Simulation summary

reactant complex of the gas-phase protolysis MoHCp(CO)3 + HCOOH → MoH(HCOO)(CO)3 + CpH, singlet | ωB97X-D3(BJ) | molybdenum–carbon distance for the bond that the reaction cleaves: 2.30 Å | Mayer bond order (MBO) of the Mo–C bond cleaved during the reaction: 2.05 | hydrogen–oxygen distance for the bond that the reaction cleaves: 0.98 Å | Mayer bond order (MBO) of the H–O bond cleaved during the reaction: 0.91 | Mo-O bond distance (bond that forms during the reaction): 4.05 Å | Mo-O MBO (bond formed on reaction): 0.00
reactant complex of the gas-phase reaction Mo(MeCp)(CO)2(NO) + Si(NH2)4 → Mo(NHSi(NH2)3)(CO)2(NO) + MeCpH, singlet; second reactant: a molecular model of an amino group; surface modeled: silicon nitride; MeCpH: 1-methylcyclopentadiene | ωB97X-D3(BJ) | molybdenum–carbon distance for the bond that the reaction cleaves: 2.32 Å | Mayer bond order (MBO) of the Mo–C bond cleaved during the reaction: 1.82 | hydrogen–nitrogen distance for the bond that the reaction cleaves: 1.01 Å | Mayer bond order (MBO) of the H–N bond cleaved during the reaction: 0.92 | Mo-N bond distance (bond that forms during the reaction): 4.15 Å | Mo-N MBO (bond formed on reaction): 0.00